CuNi2AsO6 (space group P1) was studied in r2SCAN+U, where its maximum sphere-projected spin moment equals 1.64 Bohr magnetons. Y₄CoAt₅ (space group C2/m, monoclinic) was studied in r2SCAN+rVV10, where its maximum sphere-projected spin moment equals 0.87 Bohr magnetons. MnRh₅B₂ (space group Immm, orthorhombic) was studied in DFT-r2SCAN, where its maximum sphere-projected spin moment equals 4.06 Bohr magnetons. Within r2SCAN+U, Rb2FeF4 (space group I4/mmm) is found to have a maximum sphere-projected spin moment of 3.44 Bohr magnetons. ZnNiGeO₄ (space group P4₁22, tetragonal) was studied in r2SCAN+U, where its maximum sphere-projected spin moment equals 1.68 Bohr magnetons and its energy by which the best altermagnetic configuration is favored over the best non-altermagnetic one equals -6.2 meV per magnetic atom. ZnCrP₂O₇ (space group P-1, triclinic) was studied in r2SCAN+U, where its maximum sphere-projected spin moment equals 3.06 Bohr magnetons. Within r2SCAN+U, CaYV₂O₆ (space group Pc, monoclinic) is found to have a maximum sphere-projected spin moment of 1.40 Bohr magnetons, an average spin splitting within 1 eV below the valence band maximum of 0.047 eV, an average spin splitting within 1 eV above the conduction band minimum of 0.030 eV and an energy by which the best altermagnetic configuration is favored over the best non-altermagnetic one of 7.3 meV per magnetic atom. Within DFT-r2SCAN, chalcopyrite-type silver iron disulfide is found to have a maximum sphere-projected spin moment of 3.39 Bohr magnetons, an average spin splitting within 1 eV below the valence band maximum of 0.028 eV, an average spin splitting within 1 eV above the conduction band minimum of 0.015 eV and an energy by which the best altermagnetic configuration is favored over the best non-altermagnetic one of 78 meV per magnetic atom. Within DFT-r2SCAN, MnAuZn₃ (space group Cmcm, orthorhombic) is found to have a maximum sphere-projected spin moment of 3.96 Bohr magnetons. Within r2SCAN+rVV10, Ni₂TiS₃ (space group P2₁/m, monoclinic) is found to have a maximum sphere-projected spin moment of 0.62 Bohr magnetons. Within DFT-r2SCAN, SrMnGe2 (space group P21/m) is found to have a maximum sphere-projected spin moment of 3.70 Bohr magnetons. NaAgTcCl₆ (space group P-31c, trigonal) was studied in DFT-r2SCAN, where its maximum sphere-projected spin moment equals 2.06 Bohr magnetons. NiRuSe₄ (space group P2₁/c, monoclinic) was studied in DFT-r2SCAN, where its maximum sphere-projected spin moment equals 1.19 Bohr magnetons, its average spin splitting within 1 eV below the valence band maximum equals 0.081 eV, its average spin splitting within 1 eV above the conduction band minimum equals 0.072 eV and its energy by which the best altermagnetic configuration is favored over the best non-altermagnetic one equals 21 meV per magnetic atom. Within DFT-r2SCAN, BaScSn (space group P4/nmm) is found to have a maximum sphere-projected spin moment of 0.47 Bohr magnetons. Li₄Ni₃Sn₃Nb₂O₁₆ (space group Cm, monoclinic) was studied in r2SCAN+U, where its maximum sphere-projected spin moment equals 1.67 Bohr magnetons. Within DFT-r2SCAN, Ti₂MnNi₂Al₅ (space group P4/mbm, tetragonal) is found to have a maximum sphere-projected spin moment of 3.44 Bohr magnetons, an average spin splitting within 1 eV below the valence band maximum of 0.022 eV, an average spin splitting within 1 eV above the conduction band minimum of 0.023 eV, a maximum current spin polarization of 0.0 % and an energy by which the best altermagnetic configuration is favored over the best non-altermagnetic one of 2.4 meV per magnetic atom. SrFeCuAs₂ (space group I-4m2, tetragonal) was studied in DFT-r2SCAN, where its maximum sphere-projected spin moment equals 3.04 Bohr magnetons. TiTa₂Te₄ (space group C2/m, monoclinic) was studied in DFT-r2SCAN, where its maximum sphere-projected spin moment equals 1.21 Bohr magnetons. Within DFT-r2SCAN, Sc₁₂Co₅Zn (space group Immm, orthorhombic) is found to have a maximum sphere-projected spin moment of 1.19 Bohr magnetons. TaMnSi (space group Amm2, orthorhombic) was studied in DFT-r2SCAN, where its maximum sphere-projected spin moment equals 2.56 Bohr magnetons and its energy by which the best altermagnetic configuration is favored over the best non-altermagnetic one equals -31 meV per magnetic atom. BaLaCuCoO5 (space group P4mm) was studied in r2SCAN+U, where its maximum sphere-projected spin moment equals 2.70 Bohr magnetons. Within r2SCAN+U, SrCaV(PO₄)₂ (space group P-1, triclinic) is found to have a maximum sphere-projected spin moment of 2.23 Bohr magnetons. Within DFT-r2SCAN, V₃Ni₄Ga₂ (space group P-3m1, trigonal) is found to have a maximum sphere-projected spin moment of 0.81 Bohr magnetons. Within DFT-r2SCAN, LiGd4AuO8 (space group Cmmm) is found to have a maximum sphere-projected spin moment of 6.86 Bohr magnetons.